Calculated properties

compound; space group; case; functional; share of the heat-carrying phonons' scattering that is by four-phonon collisions at 300 K by the Boltzmann equation in a learned potential [%]; free path beyond which half of the heat is carried at 300 K by the Boltzmann equation in a learned potential [nm]; lattice thermal conductivity along a at 300 K by the Boltzmann equation in a learned potential [W/(m K)]; lattice thermal conductivity along b at 300 K by the Boltzmann equation in a learned potential [W/(m K)]; lattice thermal conductivity along c at 300 K by the Boltzmann equation in a learned potential [W/(m K)]
Mg₃O₈Zn₅; Pmc2₁; temperature: 300; Boltzmann equation in PET-MAD, on a structure that the potential relaxed and DFT didn't; 8.0; 88.4; 13.01; 19.40; 26.74
TaVO4; P42; temperature: 300; Boltzmann equation in PET-OMat, on a structure that the potential relaxed and DFT didn't; 3.2; 96.7; 5.85; 5.85; 6.76
AlLiSiTe₄; Pm; temperature: 300; Boltzmann equation in PET-MAD, on a structure that the potential relaxed and DFT didn't; 9.0; 35.4; 6.35; 10.50; 2.99
Mg5Se3S2; P-1; temperature: 300; Boltzmann equation in PET-MAD, on a structure that the potential relaxed and DFT didn't; 7.1; 23.5; 2.76; 2.96; 3.12
MgNiO₂; R3; temperature: 300; Boltzmann equation in PET-OMat, on a structure that the potential relaxed and DFT didn't; 4.2; 183.8; 12.69; 12.69; 14.01